Calculated properties

Compound	Space group	Case	Functional	Remark	Result	expt.
Se4Te3	C2/m	at 4.5 gigapascals	r2SCAN+D3(BJ)	-	unit-cell parameter a 12.00 angstrom; cell parameter along the b axis 3.837 angstrom; cell parameter along the c axis 8.476 angstrom; crystal density 6.310 g/cm^3; mean NN distance 2.692 angstrom; shortest Se–neighbor distance in the first coordination shell 2.558 angstrom	-
β-acetonitrile (C2H3N)	Cmc21	at 4 gigapascals	DD-PBE0	-	calculated minimum direct energy gap 9.757 eV	-
germanium carbide	P-4m2	-	LAK	-	mean atomic volume 13.1 Å³/atom	-
S8Ta5	C2/m	biaxially strained by +2.4% in the (100) plane	mBEEF	-	electronic DOS in a window of about ±0.4 eV centered on the Fermi energy 0.386 states/eV per atom	-
Cu7Rh	P-6m2	at 2.5 gigapascals	PBEsol	-	calculated E_gap 0.00 eV	-
HfPd7	Fm-3m	-	r2SCAN	-	mean atomic volume 15.4 Å³/atom	-
strontium pyroniobate	C2/m	-	B1WC	-	calculated minimum direct energy gap 5.701 eV	Sr2Nb2O7 ((110) layered perovskite, Cmc21): band gap 4.1 eV
Co2MnPb	Fm-3m	+1.5% [001] uniaxial strain	r2SCAN	-	electronic DOS in a window of about ±0.2 eV centered on the Fermi energy 0.672 states/eV per atom; avg. Fermi velocity vF 3.862 10⁵ m/s; spin polarisation near the Fermi level -27.66 %; maximum site-projected spin moment 3.598 μ_B; strain energy 1.174 meV per atom; uniaxial stress (tension positive) 1.748 GPa	-
K3O4Sb	P-43n	constrained to the Ag3SbO4 lattice	vdW-DF3-opt2	-	calculated E_gap 3.22 eV	-
BaPbBi2	Cmcm	on the lattice of BaSnBi2	v2-sregTM	doubtful	electronic DOS in a window of about ±0.2 eV centered on the Fermi energy 0.417 states/eV per atom	-
chalcopyrite-type CuN2P	-	-	M06-HF	-	calculated E_gap 10.17 eV	-
Al5CuNi2	Imm2	-	HSE03	-	mean atomic volume 13.3 Å³/atom	-
Al2InP5Sb2	C2221	-	optPBE-vdW	-	electronic DOS in a window of about ±0.4 eV centered on the Fermi energy 0.377 states/eV per atom	-
BN2Sc	Pmma	constrained to the AlBN2 lattice	LDA	-	electronic DOS in a window of about ±0.2 eV centered on the Fermi energy 0.176 states/eV per atom	-
LuNi6Se8	Fm-3m	-	BLYP	-	calculated E_gap 0.00 eV	-
PtSeTa2Te5	Cm	-	OFR2	doubtful: it includes the strain energy of another functional's geometry	ΔEf -0.42 eV per atom	-
YAg2Sb	P63/mmc	on the lattice of YPd2Sb	r2SCAN	-	mean NN distance 2.789 angstrom; average distance from the Ag site to its 11 nearest neighbors 2.968 angstrom	-
Al2C2CrMo3	P3m1	-	SevenNet-0 (machine-learned potential)	-	ΔEf -0.25 eV per atom	-
PbNiBiF	P4/nmm	-	r2SCAN	-	R(589 nm) 47.31 %; index of refraction at 589 nm 3.104; optical extinction coefficient at a wavelength of 589 nm 2.593; index of refraction at 193 nm 1.006; optical extinction coefficient at a wavelength of 193 nm 1.801	-
InAl4PSb4	I-4	-	r2SCAN	-	mean atomic volume 28.3 Å³/atom	-
ordered Hf0.125Ti0.875O2	P1	-2% [001] uniaxial strain	PBEsol	-	mean atomic volume 10.9 Å³/atom	-
Ba3SrGe2O6	P-3m1	-1% biaxial strain in the (10-10) plane	B1WC	-	calculated E_gap 3.21 eV	-
ordered Mg0.25Hg0.25Zn0.5Te0.25Se0.75	Cm	Cm-ordered, unlike-pair fraction 67%	HSE06	-	calculated E_gap 1.76 eV	-
GaPdV6	Pm-3	-	r2SCAN	-	total magnetic moment per atom 0.27 Bohr magnetons per atom	-